Calculated properties

tetragonal Nb5W2 (space group I4/mmm) / PBEsol / DOS within ~0.2 eV of EF: 0.917 states/eV per atom / Voigt–Reuss–Hill shear modulus: 59.18 GPa / VRH Young's modulus: 162.7 GPa / stiffness matrix element C11: 337.9 GPa / stiffness matrix element C12: 164.6 GPa / stiffness matrix element C13: 155.4 GPa
rhombohedral CaCu2Al (space group R3m) / PBEsol / DOS within ~0.2 eV of EF: 0.499 states/eV per atom / average Fermi velocity: 5.968 10⁵ m/s / Voigt–Reuss–Hill shear modulus: 23.36 GPa / VRH Young's modulus: 61.92 GPa / stiffness matrix element C11: 145.2 GPa / stiffness matrix element C12: 53.08 GPa
Pt2NiCuAl6 (space group P3m1), (11-20) surface, 8.3 Å film / PBEsol / DOS within ~0.2 eV of EF: 0.351 states/eV per atom
monoclinic Y5ZrSb6(010) surface (space group C2/m), 6.4 Å thick / r2SCAN / DOS within ~0.2 eV of EF: 0.576 states/eV per atom
tetragonal Sr4ZnIn3(110) surface (space group P4/mmm), 11.1 Å thick / PBEsol (remark: doubtful) / DOS within ~0.2 eV of EF: 0.609 states/eV per atom
TiCoPtGa (space group I-4m2), (100) surface, 7.7 Å film / HSE06 / DOS within ~0.2 eV of EF: 0.442 states/eV per atom
Ni3Bi2Te2, (001) film, about 12 Å thick (on the ordered crystal's own axes), with P for the outermost Bi / HISS / DOS within ~0.2 eV of EF: 0.410 states/eV per atom
orthorhombic Se(110) surface (space group Cmcm), 8.7 Å thick / PBEsol+D3(BJ) (remark: doubtful) / DOS within ~0.2 eV of EF: 0.532 states/eV per atom
ZrPd2Cu, (100)-oriented film, ~8 Å thick ({110} of the parent tetragonal lattice), outermost Cu replaced by Au / LDA / DOS within ~0.2 eV of EF: 0.839 states/eV per atom
Rh2Ge, (100)-oriented film, ca. 11 Å thick / HSEsol / DOS within ~0.2 eV of EF: 0.490 states/eV per atom
RuRh8 (space group I4/mmm) / PBEsol / DOS within ~0.2 eV of EF: 1.097 states/eV per atom / Voigt–Reuss–Hill shear modulus: 184.2 GPa / VRH Young's modulus: 459.0 GPa / stiffness matrix element C11: 565.8 GPa / stiffness matrix element C12: 128.3 GPa / stiffness matrix element C13: 208.8 GPa
orthorhombic La3Co(100) surface (space group Pnma), 3.5 Å thick / r2SCAN / DOS within ~0.2 eV of EF: 1.739 states/eV per atom
Cu2I3 (space group Cc), (010) surface, 12.3 Å film / r2SCAN / DOS within ~0.2 eV of EF: 0.928 states/eV per atom
CoNiGe (space group Pmc21), (110) surface, 10.0 Å film / HISS / DOS within ~0.2 eV of EF: 0.244 states/eV per atom / spin polarization near EF: 6.92 % / maximum local spin moment: 1.795 μ_B
orthorhombic NiCu5Al6(010) surface (space group Cmmm), 18.5 Å thick / r2SCAN / DOS within ~0.2 eV of EF: 0.207 states/eV per atom
orthorhombic YPtGa4(110) surface (space group Cmcm), 4.1 Å thick / GAM (remark: doubtful) / DOS within ~0.2 eV of EF: 0.541 states/eV per atom
LaRuFeP2 (space group I-4m2), (100) surface, 9.8 Å film / r2SCAN / DOS within ~0.2 eV of EF: 0.626 states/eV per atom
orthorhombic Ti6MoCo5(010) surface (space group Cmmm), 12.5 Å thick / SG4 / DOS within ~0.2 eV of EF: 0.782 states/eV per atom
ZrAu3 (space group Pmmn), (100) surface, 4.8 Å film / mBEEF (remark: doubtful) / DOS within ~0.2 eV of EF: 0.604 states/eV per atom
monoclinic PdNiSn4(010) surface (space group P21/c), 3.5 Å thick / HSE03 / DOS within ~0.2 eV of EF: 0.607 states/eV per atom
HfZr2Zn3 (space group P4/mmm) / HSE06 / DOS within ~0.2 eV of EF: 0.183 states/eV per atom
BaPdSi3 (space group I4mm), (100) surface, 4.4 Å film / HSE06 / DOS within ~0.2 eV of EF: 0.425 states/eV per atom
Mo3CrC4 (space group Imm2) / r2SCAN / DOS within ~0.2 eV of EF: 0.242 states/eV per atom
hexagonal ScNi2Sb(10-10) surface (space group P63/mmc), 7.2 Å thick / r2SCAN+rVV10 / DOS within ~0.2 eV of EF: 0.642 states/eV per atom